DFT results

Calculations on CdZn₄SeTe₄ (Cm, #8) with hybrid DFT (HSE06) yield a computed maximum bandgap in the neighbourhood of the Fermi energy of 1.302 eV and a computed E_gap (HOMO-LUMO) of 1.302 eV. With DFT (r2SCAN), we obtain for Ni₃Si₄ (11-20) (R-3m, #166) (5.4 Å slab) an average nearest-neighbor distance ⟨dNN⟩ of 2.251 Å, a film thickness measured between the outermost atomic centers of 3.792 Å and a min. internuclear distance of 2.224 Å. Calculations on Sc₂AlSi₂ (100) (P4/mbm, #127) (13.1 Å slab) with DFT (LDA) yield a vacuum work function of 3.75 eV. With DFT-PBEsol, we obtain for Ca₄Ag₂ZnGa (R-3m, #166) a compression modulus of 42 GPa. With DFT-PBEsol, we obtain for LaPtGe₂ (Cmcm, #63) a D(E) averaged from about 0.4 eV below to about 0.4 eV above EF of 0.376 states/eV per atom. Calculations on PdGaAl (100) (I4mm, #107) (6.7 Å slab) with r²SCAN+D3(BJ)-ATM yield a vacuum work function of 4.70 eV. Calculations on the (001) surface of CoAsTe (P213) (11.8 Å film) with HISS yield a computed min. direct gap of 1.255 eV. With DFT (r2SCAN), we obtain for Y₆VO₁₂ (R-3, #148) a D(E) averaged from about 0.4 eV below to about 0.4 eV above EF of 0.384 states/eV per atom, a spin polarization near the Fermi level of -37.94 % and a maximum local spin moment of 0.158 μB. Calculations on the (001) surface of WRh4Pt4 (I4/mmm) (5.8 Å film) with MACE-MPA-0 (machine-learned potential) yield a surface formation energy of 2.31 J m⁻². With DFT (r2SCAN), we obtain for neutral antisite Ge on the Cr sublattice in V₆CrGe (Pm-3, #200) (periodic cell with 32 atoms) an average outward movement of the atoms coordinating the defect site of 0.038 Å and a greatest distance moved by any host atom of 0.039 Å. With DFT (r2SCAN), we obtain for TiSn₂ (010) (Fddd, #70) (4.8 Å slab) a vacuum work function of 3.86 eV. With BEEF-vdW, we obtain for CuAgAu₂O₄ (P2₁/m, #11) a computed energy gap of 0.00 eV. With DFT (LDA), we obtain for Sc₂Zn₃Al (P6₃/mmc, #194) a D(E) averaged from about 0.4 eV below to about 0.4 eV above EF of 0.812 states/eV per atom. With DFT-PBEsol, we obtain for Zn₆S₂SeTe₃ (Cm, #8) an electron band mass of 0.11 m_e. Calculations on Si at the Sn position in SnSe₅ (C2/m, #12) (site fraction 1/6) with DFT (LDA) (remark: doubtful: it includes the strain energy of another functional's geometry) yield an energy of substitution of -0.01 eV. With DFT-PBEsol, we obtain for the (001) surface of Ba2Ca3Ag2 (C2/m) (8.8 Å film) a D(E) averaged from about 0.2 eV below to about 0.2 eV above EF of 0.847 states/eV per atom. Calculations on K2Pd3Te4 (Fmmm) with HISS yield a computed min. direct gap of 1.241 eV. With DFT (LDA), we obtain for NaAgGa2Te4 (I-4) (remark: doubtful: it includes the strain energy of another functional's geometry) a mixing enthalpy with respect to I-42d AgGaTe₂ and I-42d NaGaTe₂ of 26.48 meV atom⁻¹. With HISS, we obtain for Pb at the In position in In₂MnTeO₈ (Cmmm, #65) (site fraction 1/4) a computed E_gap (HOMO-LUMO) of 1.094 eV, a total magnetic moment per cell of 7 μB and a maximum local spin moment of 3.401 μB. With hybrid DFT (HSE06), we obtain for the (100) surface of Sn2HgBi2 (P-1) (4.4 Å film) a vacuum work function of 4.12 eV. With PET-OMat-S (machine-learned potential), we obtain for a neutral missing Nb atom in NbPd₆Zn (P4/mmm, #123) (32-atom supercell, referenced to the pure elements) a formation energy E_f of 3.34 eV. Calculations on Ir₅Pt (Cmmm, #65) with DFT (r2SCAN) yield a volume of 14.4 A^3/atom. Calculations on MgBi₂ (100) (C2/m, #12) (10.2 Å slab) with DFT-PBEsol yield an average nearest-neighbor distance ⟨dNN⟩ of 3.073 Å, a film thickness measured between the outermost atomic centers of 9.877 Å and a min. internuclear distance of 2.998 Å. With r²SCAN+SOC, we obtain for Ta at the vanadium position in VW₂GeSi₅ (I4mm, #107) (site fraction 1/4) a D(E) averaged from about 0.4 eV below to about 0.4 eV above EF of 0.230 states/eV per atom. Calculations on Ti₂ZnAl₃ (Cmmm, #65) with PET-MAD-S 1.6 (machine-learned potential) yield a modulus of rigidity (Hill average) of 70.36 GPa, an aggregate Young's modulus Y (VRH) of 171.2 GPa, a Poisson's ratio (Voigt–Reuss–Hill average) of 0.217, a polycrystalline longitudinal elastic wave velocity vl of 6.695 km/s, a shear sound speed (polycrystalline) of 4.026 km/s and a Debye temperature derived from elastic moduli of 532.4 K. With MS1, we obtain for TiSnS2Se2 (P-3m1) a computed maximum bandgap in the neighbourhood of the Fermi energy of 0.232 eV and a computed E_gap (HOMO-LUMO) of 0.232 eV. With Stillinger-Weber (force field), we obtain for CdZn5Se4TeS (P3) a shear sound speed (polycrystalline) of 2.492 km/s and a Debye temperature derived from elastic moduli of 287.3 K. Calculations on Gd at the Nd position in NdCoSi₃ (I4mm, #107) (site fraction 1/5) with DFT-PBEsol yield a D(E) averaged from about 0.4 eV below to about 0.4 eV above EF of 1.152 states/eV per atom, a spin polarization near the Fermi level of 70.00 %, a total magnetic moment per cell of 19.87 μB and a maximum local spin moment of 6.898 μB. Calculations on Zr4Ta2SiC4 (C2/m) with AM05 (remark: doubtful: it includes the strain energy of another functional's geometry) yield a heat of formation of -0.63 eV atom⁻¹. Calculations on a neutral missing As atom (site 1 of 3) in InGa₇P₅As₃ (Cm, #8) (32-atom supercell, referenced to the pure elements) with DFT (r2SCAN) yield a formation energy E_f of 3.51 eV. Calculations on anti-CdI2-type Ti₂O with PBEsol+DMFT yield a largest long-lived d-shell local moment in the paramagnetic state of 0.058 μB and a largest equal-time local magnetic moment of any d shell of 1.575 μB. With DFT (r2SCAN), we obtain for the (010) surface of Ca6Pt5Ag (Cmmm) (14.6 Å film) an average nearest-neighbor distance ⟨dNN⟩ of 2.942 Å, a film thickness measured between the outermost atomic centers of 12.66 Å and a min. internuclear distance of 2.861 Å.